We ran DFT (PBE) on MgZn5O6 (P3m1) (on the lattice of CdZn5O6) and found that its electron effective mass is 0.16 m_e.
We ran DFT-LDA on ScTlMo₂O₈ (P-3m1) (+2.4% strain along [0001], no Poisson relaxation) (remark: doubtful) and found that its electron effective mass is 1.30 m_e.
When ordered AlP₀.₄As₀.₆ (R3m) is calculated with DFT (PBE), the electron effective mass is 0.33 m_e.
We ran PBEsol+D3(BJ) on ordered Ga₀.₆₂₅Al₀.₃₇₅P₀.₅As₀.₅ (R3m) (+2% (10-10) biaxial strain) and found that its electron effective mass is 0.09 m_e.